Simulation summary

| Compound | Symmetry | Theory | ωp [eV] | Square root of the mean-square Fermi velocity [×10⁵ m/s] | Product of resistivity and mean free path [×10⁻¹⁶ Ω m²] | Lowest free-carrier plasma energy [eV] | max. plasma freq. [eV] | Resistivity × MFP along the best axis [×10⁻¹⁶ Ω m²] |
|---|---|---|---|---|---|---|---|---|
| Ca2LaNi4In2 | C2/m | r2SCAN | 3.53 | 4.04 | 17.1 | 2.48 | 4.56 | 11.0 |